At the hybrid DFT (HSE06) level, BaB5C2N2H3 (space group Cm) shows a calculated band-gap energy of 2.86 eV.
According to DFT (r2SCAN), O41Te20 (space group P1, #1) has a calculated band-gap energy of 3.14 eV.